Computed values

HSE06 run on monoclinic HfO2 in P21/c, Y on Hf's site next to interstitial Li, charge -1, spin 1/2, about C1 symmetry, nucleus: Hf with 7 O at 2.05 to 2.26 Å, 5.62 Å from the atom with the most spin (remark: hardly checked against measurements for such a metal; this charge is never the stable one; the orbital term is left out, and may be large; the isotropic part lacks core polarization) finished: isotropic component of the ¹⁷⁷Hf hyperfine tensor = 17.6 MHz, ¹⁷⁷Hf anisotropic hyperfine parameter b (A∥ = a + 2b) = -0.44 MHz